r2SCAN, from the Fermi surface run on AlB [R3m] finished: mean plasma frequency = 8.44 eV
r2SCAN, from the Fermi surface run on Co₇Al₃ [P4/mmm, tetragonal] finished: mean plasma frequency = 4.16 eV
r2SCAN, from the Fermi surface run on Ni3Cu4Zn [C2/m] finished: mean plasma frequency = 5.25 eV
r2SCAN+rVV10, from the Fermi surface run on IrBi₂ [P2₁/c, monoclinic] finished: mean plasma frequency = 1.13 eV
r2SCAN, from the Fermi surface run on BaAuZn [P6₃/mmc, hexagonal] finished: mean plasma frequency = 4.83 eV
r2SCAN, from the Fermi surface run on La₄Cu₃Bi₈ [P-42m, tetragonal] finished: mean plasma frequency = 4.40 eV
r2SCAN+rVV10, from the Fermi surface run on Y₄As₃S [I4/mmm, tetragonal] finished: mean plasma frequency = 3.86 eV
r2SCAN, from the Fermi surface run on Pd2ZrIn [Fm-3m] finished: mean plasma frequency = 4.42 eV